First-principles data

compound; symmetry; system; experimental value; method; remark; result
Sc2FePt; No. 123; -; -; r2SCAN; -; electronic DOS in a window of about ±0.2 eV centered on the Fermi energy 0.206 states/eV per atom
alpha-SnS; No. 62; As replacing Sn (AsSn), 1 in every 16 substituted; -; PBEsol; doubtful: it relaxed to a cell whose proportions differ from the given one's by over 8%; theoretical electronic gap between occupied and empty levels 0.000 eV
CrZrTaC3; Imm2; -; -; HSE06; -; "electronic DOS in a window of about ±0.2 eV centered on the Fermi energy 0.122 states/eV per atom; spin polarization near the Fermi level 9.09 %; highest spin magnetic moment among all atomic sites 2.590 Bohr magnetons"
Hg4N2ICl; P63/mmc; -; -; HSE06; -; "D_calc 7.524 g/cm³; mean nearest-neighbour distance 2.401 Å; lattice parameter a 6.606 Å; length of lattice vector c 11.59 Å; average distance from Cl to its 6 nearest neighbors 3.303 Å; average distance from I to its 6 nearest neighbors 3.469 Å"
Ag2CdAlTe4; No. 5; -; -; HSE06; -; theoretical band gap 0.00 eV
Mg2VI6; No. 12; isolated sheet, 2-layer slab; -; HSE12; -; me* 0.50 mₑ
Fe4Pt; I4/m; (110) surface, 4.6 Å film; -; PBEsol; -; "electronic DOS in a window of about ±0.2 eV centered on the Fermi energy 1.141 states/eV per atom; spin polarization near the Fermi level -54.70 %; highest spin magnetic moment among all atomic sites 2.917 Bohr magnetons"
Pb2Sn4SSe5; P1; Cl substituting for Se (site 3 of 5), 1 in 10; -; PBEsol; -; theoretical electronic gap between occupied and empty levels 0.000 eV
Sc4AsTe2Se2; No. 12; -; -; r2SCAN; -; "D_calc 4.998 g/cm³; mean nearest-neighbour distance 2.696 Å; lattice parameter a 12.34 Å; b-axis length 5.742 Å; length of lattice vector c 8.654 Å; lattice angle β of the conventional cell 133.6 °"
YbIr; -; (110)-oriented slab, ≈12 Å thick, Ir → Pd substitution at the outermost Ir sites; -; HSE12; -; theoretical band gap 0.00 eV
TaPd2(0 1 0); No. 71; 7.7 Å thick; -; HISS; -; electron work function 4.45 eV
Al7P6As; No. 160; neutral Al vacancy defect (VAl) (site 6 of 7), 56-atom simulation cell; -; r2SCAN; -; "avg. 1NN radial relaxation around the defect (+ outward, − inward) 0.067 Å; largest atomic shift in the host crystal 0.079 Å"
Li2AgAsS4; I-42m; (100) surface, 13.9 Å film; -; sX-LDA; -; ionization potential (IP) 6.58 eV
RuPt9Pd2; P4/mmm; Cu substituting for Pt (site 1 of 4), 1 in 18; -; PBEsol; -; ΔE_sub -0.05 eV
Cr3Ir; Pm-3n; Al substituting for Ir, 1 in 8; -; optB88-vdW; doubtful: it includes the strain energy of another functional's geometry; ΔE_sub -0.16 eV
Zr2PtPdCu2In2; No. 115; neutral Zr-on-Pt antisite defect (ZrPt), 32-atom simulation cell; -; r2SCAN; -; "avg. 1NN radial relaxation around the defect (+ outward, − inward) 0.101 Å; largest atomic shift in the host crystal 0.154 Å"
Ta2PdAl3; No. 194; -; -; EAM (force field); doubtful: it relaxed to a cell whose proportions differ from the given one's by over 8%; "shear modulus (VRH average) 28.09 GPa; E_VRH 78.78 GPa; stiffness matrix element C11 176.9 GPa; stiffness matrix element C12 113.7 GPa; stiffness matrix element C13 108.3 GPa; stiffness matrix element C33 193.7 GPa"
Nb8Rh(1 1 0); No. 139; 13.7 Å thick; -; HSE06; -; theoretical band gap 0.00 eV
wurtzite ZnTe; -; Bi replacing Zn (BiZn), 1 in every 18 substituted; -; optB86b-vdW; doubtful: it includes the strain energy of another functional's geometry; ΔE_sub 2.34 eV
stannite Cu2HgGeS4; I-42m; Br substituting for S, 1 in 16; undoped Cu2HgGeS4 (high-temperature orthorhombic, Pmn21): band gap = 1.6 eV; HSE06; -; "theoretical largest energy gap near the Fermi level 0.678 eV; theoretical electronic gap between occupied and empty levels 0.000 eV"
Hg2SnGeAs4; No. 82; neutral Hg-on-As antisite defect (HgAs), 32-atom simulation cell; -; r2SCAN; -; "avg. 1NN radial relaxation around the defect (+ outward, − inward) 0.179 Å; largest atomic shift in the host crystal 0.405 Å"
Ge3C2; No. 119; -; -; HISS; -; electronic DOS in a window of about ±0.4 eV centered on the Fermi energy 0.024 states/eV per atom
Sb2STe2; No. 10; isolated sheet, 3-layer slab; -; TPSS; -; E_vac − E_CBM 4.70 eV
BaSr2Au6; -; (10-10)-oriented slab, thickness ≈ 7 Å, indexed as {11-20} in the underlying hexagonal cell, Cu substituted for the outermost Au; -; PBEsol; -; "mean nearest-neighbour distance 2.719 Å; thickness between the outermost atoms 4.288 Å; first-neighbor distance from a substitutional site to the film's host atoms 2.595 Å"
Y5Sc3; P4mm; neutral Sc interstitial, 32-atom cell; -; HSE06; -; electronic DOS in a window of about ±0.4 eV centered on the Fermi energy 1.280 states/eV per atom
Ca3Sb2S4Te2; No. 12; neutral Ca vacancy defect (VCa) (site 1 of 2), vs. pure elements, 33 atoms/cell; -; PET-OMAD-S+D3(BJ) (machine-learned potential); -; ΔEf 5.86 eV
La2Au3AgSi4; P-4m2; -; -; HSE06; -; electronic DOS in a window of about ±0.4 eV centered on the Fermi energy 0.263 states/eV per atom
Magnéli phase Ti5O9; -; -; -; r2SCAN+D3(BJ); -; "electronic DOS in a window of about ±0.4 eV centered on the Fermi energy 0.425 states/eV per atom; spin polarization near the Fermi level 59.76 %; highest spin magnetic moment among all atomic sites 0.459 Bohr magnetons"
Mg4As3; No. 220; Pb replacing Mg (PbMg), 1 in every 16 substituted; -; HSE06; -; ΔE_sub 1.31 eV
Rb2MnBr4; No. 139; Cl replacing Br (ClBr) (next to 1 Mn), 1 in every 16 substituted; -; PBEsol; -; "net μ_spin per cell 0.000 Bohr magnetons; highest spin magnetic moment among all atomic sites 4.352 Bohr magnetons"
HfIrSn(1 1 0); No. 216; 4.5 Å thick; -; HSE06; -; electron work function 4.30 eV
MnCoO4; Imma; -; -; r2SCAN+rVV10; doubtful: the average over energy may be far from the value at the Fermi level itself, and can even change the other way; "electronic DOS in a window of about ±0.4 eV centered on the Fermi energy 0.217 states/eV per atom; spin polarization near the Fermi level -90.78 %"